DFT results

Task: estimate the DFT-PBE result for CaMg3Te8 (space group R-3) (remark: doubtful: it includes the strain energy of another functional's geometry).
Answer: enthalpy of formation -0.68 eV atom⁻¹

Task: estimate the r2SCAN+D3(BJ) result for a sheet of YBr (space group P-3m1) (1 layer).
Answer: electronic density of states near the Fermi level (within about 0.2 eV) 1.379 states/eV per atom

Task: estimate the DFT (LDA) result for a 2D sheet of 3R-MoSSe (space group R3m) (3-layer-thick film) (remark: doubtful).
Answer: ionization potential (IP) 6.03 eV

Task: estimate the DFT-r2SCAN result for CsCl-type TiRu(110) (thickness t = 13.1 Å).
Answer: WF 4.53 eV

Task: estimate the DFT-PBEsol result for a neutral O vacancy in O3-NaCoO2 (space group R-3m) (28-atom cell, from the pure elements).
Answer: formation enthalpy 3.59 eV

Task: estimate the DFT-PBEsol result for RuCoSi2 (space group P21).
Answer: electronic density of states near the Fermi level (within about 0.2 eV) 0.598 states/eV per atom, spin polarisation in the vicinity of the Fermi level -12.55 % and max. atomic spin moment ms 0.555 Bohr magnetons

Task: estimate the PET-OMat-S (machine-learned potential) result for ordered AlP0.5As0.5 (space group Cm).
Answer: polycrystalline shear wave velocity 3.776 km/s and Debye temperature (elastic) 444.7 K

Task: estimate the PBE+D3(BJ) result for a 2D sheet of CdI2-type SnSe2 (1-layer).
Answer: electron affinity χ 5.18 eV
Experimentally, SnSe2 (P-3m1) has an electron affinity of 5.18 eV (n-type).

Task: estimate the optB88-vdW result for a neutral Sn vacancy (next to 3 Se and 3 Te) in Sn2S2SeTe (space group P3m1) (under -0.75% of biaxial strain in the (0001) plane (on the ordered crystal's own axes), 24-atom cell).
Answer: electronic density of states near the Fermi level (within about 0.4 eV) 0.262 states/eV per atom

Q: What does PBE0 give for antiperovskite Na3OCl?
A: The calculated widest band gap in the vicinity of the Fermi level is 4.394 eV and the calculated highest occupied to lowest unoccupied eigenvalue gap is 4.394 eV.

Task: estimate the DFT-r2SCAN result for a neutral vacancy on the Si sublattice (next to 4 Si) in ordered Sn0.25Si0.75 (space group P3m1) (36-atom simulation cell, Si-rich chemical potentials) (remark: doubtful).
Answer: formation enthalpy 1.16 eV

Task: estimate the DFT-PBEsol result for a neutral vacancy on the Ge sublattice (site 5 of 5) in ordered Sn0.2Ge0.8 (space group Cm) (30-atom host supercell).
Answer: electronic density of states near the Fermi level (within about 0.4 eV) 0.270 states/eV per atom

Q: What does SevenNet-l3i5 (machine-learned potential) give for V2RuFe (space group P4/mmm)?
A: The enthalpy of formation is -0.25 eV atom⁻¹.

Task: estimate the MACE-MPA-0 (machine-learned potential) result for Hf substituting for Zr in Ruddlesden-Popper Ba2ZrO4 (space group I4/mmm) (1 in 5).
Answer: ΔE_sub -0.74 eV

Task: estimate the DFT-PBE result for B2CSe (space group R3m) (remark: doubtful: it includes the strain energy of another functional's geometry).
Answer: enthalpy of formation 0.23 eV atom⁻¹

Task: estimate the PBE0@PBE result for K3P(0001) (space group P63/mmc) (thickness t = 14.6 Å).
Answer: ionization potential (IP) 2.92 eV

Task: estimate the DFT-PBE result for SnSi2CGe2 (space group Imm2).
Answer: a-axis length 3.676 Å, cell length b 3.880 Å, length of lattice vector c 16.64 Å, mass density 4.646 g cm⁻³, average nearest-neighbor distance ⟨dNN⟩ 2.256 Å and closest atom–atom distance 2.061 Å

Task: estimate the DFT (LDA) result for Ca2NH(10-10) (space group P-3m1) (thickness t = 15.0 Å) (remark: doubtful: it includes the strain energy of another functional's geometry).
Answer: specific surface energy 0.96 J/m2

Task: estimate the DFT-PBEsol result for ordered Ga0.5Al0.5Sb(11-20) (space group R3m) (thickness t = 6.5 Å).
Answer: WF 4.83 eV

Q: What does DFT-PBEsol give for CdMg2ZnO4 (space group Amm2)?
A: The conduction-band effective mass is 0.25 m0.

Q: What does DFT (LDA) give for Ti2PtNiSi2 (space group Pmn21)?
A: The electronic density of states near the Fermi level (within about 0.4 eV) is 0.503 states/eV per atom.

Task: estimate the PET-OMat-S (machine-learned potential) result for IrPd2NiGe2(100) (space group P4/nmm) (thickness t = 3.7 Å).
Answer: specific surface energy 1.31 J/m2

Q: What does DFT-r2SCAN give for Fe at the Co position (site 1 of 2) in orthorhombic Co2Si (1 out of 16)?
A: The a-axis length is 4.864 Å, the cell length b is 3.699 Å, the length of lattice vector c is 7.004 Å, the mean dopant–neighbour distance over the 13 closest atoms is 2.524 Å and the lattice volume change on a per-atom basis is 0.625 %.

Q: What does DFT-PBEsol give for ordered Hf0.5Ti0.5Si2(010) (space group Amm2) (thickness t = 7.2 Å)?
A: The electronic density of states near the Fermi level (within about 0.2 eV) is 0.661 states/eV per atom.